C16H18 (P21/c)
functional: r2SCAN+rVV10
energy separation between the two highest valence bands: 0.00 eV

Li2Ba3Cd2As4 (P-3m1)
functional: r2SCAN+rVV10
energy separation between the two highest valence bands: 0.00 eV

KScP2S6 (Fdd2)
functional: r2SCAN+rVV10
energy separation between the two highest valence bands: 0.00 eV

triclinic C₆H₈N₂O₂ (P1̄, No. 2)
functional: r2SCAN+rVV10
energy separation between the two highest valence bands: 0.07 eV

rhombohedral CaTiO₃ (R3̄, No. 148)
functional: r2SCAN meta-GGA
energy separation between the two highest valence bands: 0.03 eV

orthorhombic CsNa₂TeCl (Cmcm, No. 63)
functional: r2SCAN+rVV10
energy separation between the two highest valence bands: 0.04 eV

Sb2O5 (Cmmm)
functional: r2SCAN meta-GGA
energy separation between the two highest valence bands: 0.19 eV

orthorhombic InOF (Fddd, No. 70)
functional: r2SCAN meta-GGA
energy separation between the two highest valence bands: 0.29 eV

tetragonal AgZn₂InS₄ (I4̄2m, No. 121)
functional: r2SCAN meta-GGA
energy separation between the two highest valence bands: 0.00 eV

rhombohedral Bi₂SnTe₄ (R3̄m, No. 166)
functional: r2SCAN+rVV10
energy separation between the two highest valence bands: 0.44 eV

monoclinic Hf₂ON₂ (P2₁/m, No. 11)
functional: r2SCAN meta-GGA
energy separation between the two highest valence bands: 0.21 eV

monoclinic Rb₂TlPaTe₄ (P2/m, No. 10)
functional: r2SCAN+rVV10
energy separation between the two highest valence bands: 0.43 eV

Li3Y2ScTe6 (C2/m)
functional: r2SCAN+rVV10
energy separation between the two highest valence bands: 0.00 eV

rhombohedral Lu₃BiSn₄O₁₄ (R3̄m, No. 166)
functional: r2SCAN meta-GGA
energy separation between the two highest valence bands: 0.23 eV

orthorhombic AgRhF₄ (Cmmm, No. 65)
functional: r2SCAN meta-GGA
energy separation between the two highest valence bands: 0.21 eV

trigonal Rb₂ScInO₄ (P3̄m1, No. 164)
functional: r2SCAN meta-GGA
energy separation between the two highest valence bands: 0.00 eV

monoclinic MgZn₂Se₃ (Cc, No. 9)
functional: r2SCAN meta-GGA
energy separation between the two highest valence bands: 0.00 eV

orthorhombic Ba₂Si₂Te₅ (Pna2₁, No. 33)
functional: r2SCAN+rVV10
energy separation between the two highest valence bands: 0.00 eV

monoclinic NaSn(CO₃)(PO₄) (P2₁/m, No. 11)
functional: r2SCAN meta-GGA
energy separation between the two highest valence bands: 0.00 eV

monoclinic NaNF (P2₁/c, No. 14)
functional: r2SCAN meta-GGA
energy separation between the two highest valence bands: 0.01 eV

orthorhombic Tl₂AgCaBr₅ (Cmc2₁, No. 36)
functional: r2SCAN+rVV10
energy separation between the two highest valence bands: 0.02 eV

orthorhombic BaLu₂S₄ (Pnma, No. 62)
functional: r2SCAN meta-GGA
energy separation between the two highest valence bands: 0.03 eV

monoclinic BaGeS₃ (P2₁/c, No. 14)
functional: r2SCAN+rVV10
energy separation between the two highest valence bands: 0.00 eV

tetragonal Rb₂NaAuF₆ (I4/m, No. 87)
functional: r2SCAN meta-GGA
energy separation between the two highest valence bands: 0.38 eV